Within hybrid DFT (HSE06), NbRhCo₂ (P4/mmm) is found to have a density of states within about 0.2 eV of the Fermi level of 0.368 states/eV per atom, a mean Fermi velocity of 5.149 10⁵ m/s, a shear modulus (Hill average) of 159.9 GPa, a Young's modulus (Hill average) of 401.1 GPa, an elastic constant C11 of 440.9 GPa and an elastic constant C12 of 209.5 GPa. Mg₂CdHg₄Se₇ (R3m) was studied in optB88-vdW, where its calculated band gap equals 0.0 eV. Within HISS, ZnHgSeTe (Cm) is found to have a mean electron effective mass of 0.08 electron masses. MnFeB₂ (Amm2) was studied in hybrid DFT (HSE06), where its lowest optical phonon at the zone centre (negative if imaginary) equals 116.8 cm⁻¹. Cs₂SrOsO₆ (Fm-3m) was studied in hybrid DFT (HSE06), where its volume equals 17 Å³ per atom. Within SevenNet-l3i5+D3(BJ) (machine-learned potential), SrZnC₂O₆ (R-3) (+1.5% biaxial strain parallel to (10-10)) is found to have a volume of 12 Å³ per atom. Within mBEEF, MgYPd₄ (F-43m) is found to have a volume of 17 Å³ per atom. LiAuSb₂ (C2/m) was studied in DFT (r2SCAN), where its density of states within about 0.2 eV of the Fermi level equals 0.377 states/eV per atom and its mean Fermi velocity equals 7.300 10⁵ m/s. ordered Mg₀.₅Zn₀.₅S (P3m1) (under uniaxial strain of +3% in the [1-100] direction, other dimensions fixed) was studied in hybrid DFT (HSE06), where its calculated band gap equals 3.5 eV. Within DFT (r2SCAN), Li₂CaPbBr₆ (R3) is found to have a mean electronic relative permittivity of 3.607, a long-wavelength refractive index (mean over directions) of 1.899 and a birefringence (extraordinary less ordinary index) of -0.023. Within DFT (r2SCAN), Mg4SSeTe2 (R3m) is found to have a volume of 29 Å³ per atom. Nb₂Ga (I4/mmm) was studied in DFT (LDA), where its density of states within about 0.2 eV of the Fermi level equals 0.964 states/eV per atom and its mean Fermi velocity equals 3.009 10⁵ m/s. Al2B5N6P (R3m) (+1.5% biaxial strain in the (0001) plane) was studied in DFT (PBEsol) (remark: without LO-TO splitting), where its highest zone-center phonon frequency equals 1173 cm⁻¹. Within vdW-DF-cx, Al₄Se₃SCl₄ (P1) (remark: doubtful: it includes the strain energy of another functional's geometry) is found to have an energy of mixing from AlSCl and AlSeCl in the C2/m structure of 1.689 meV/atom. Hf₂PbGeO₈ (Cmmm) was studied in MGGAC, where its hole mass (harmonic mean over directions) equals 1.905 m_e. Within vdW-DF, CsRbLi₂I₄ (Imm2) is found to have a mean electron effective mass of 0.34 electron masses. BaCdO₂ (P3₁21) was studied in MACE-MPA-0+D3(BJ) (machine-learned potential), where its formation energy equals -1.9 eV per atom. Zr₄CoPd (P4/mmm) was studied in PBEsol+SOC, where its density of states within about 0.2 eV of the Fermi level equals 0.909 states/eV per atom, its largest spin moment on one atom equals 0.759 μB and its largest orbital moment on one atom, in size equals 0.041 μB. ordered GaSb₀.₅As₀.₅ (R3m) ((2+2) SL) was studied in DFT (r2SCAN), where its calculated band gap equals 0.0 eV. Experimentally, GaSb0.5As0.5 (alloy, F-43m) has a band gap of 0.81 eV. ordered YTe₀.₇₅Se₁.₂₅ (Fmm2) was studied in DFT (r2SCAN), where its volume equals 25 Å³ per atom. geikielite (MgTiO₃) (R-3) was studied in vdW-DF-cx, where its calculated band gap equals 3.6 eV. In experiments on it, the band gap is 3.7 eV (298 K). HgCu₄ (I4/m) (uniaxial strain ε = +2% along [110]) was studied in DFT (r2SCAN), where its lowest optical phonon at the zone centre (negative if imaginary) equals 101.4 cm⁻¹. Within hybrid DFT (HSE06), RbK₂WS₄ (I-42m) is found to have a calculated band gap of 0.0 eV. Fe₂Co₂Al (R-3m) was studied in hybrid DFT (HSE06), where its bulk modulus equals 147 GPa.